Calculated properties

| crystal | space group | case | method | work function [eV] |
|---|---|---|---|---|
| Ba3Zn2P4 (barium zinc phosphide) | C2/m | (11-2) facet | r2SCAN meta-GGA | 3.5 |
| Zr4PbC2 | Cmcm | (023) surface | r2SCAN+rVV10 | 3.6 |
| V3B4 (vanadium boride) | Immm | (112) facet | r2SCAN meta-GGA | 4.7 |
| MnSI | Pmmn | (001) facet | r2SCAN+rVV10 | 5.6 |
| lanthanum monogermanide (LaGe) | Pnma | (010) facet | r2SCAN meta-GGA | 2.9 |
| Ba-Pd-Au compound BaPd3Au2 | Cmmm | (021) facet | r2SCAN meta-GGA | 3.9 |
| ZrTiN2 (zirconium titanium nitride) | R-3m | (10-14) facet | r2SCAN meta-GGA | 2.4 |
| CaZn2Al2 | I4/mmm | (112) surface | r2SCAN meta-GGA | 3.9 |
| MnPt2 | I41/amd | (118) surface | r2SCAN meta-GGA | 4.9 |
| B2 CaCd | Pm-3m | (211) surface | r2SCAN meta-GGA | 3.0 |
| CsCl-type ThBi | - | (110) facet | r2SCAN+rVV10 | 3.7 |
| Nb5Si3 | I4/mcm | (211) surface | r2SCAN meta-GGA | 4.2 |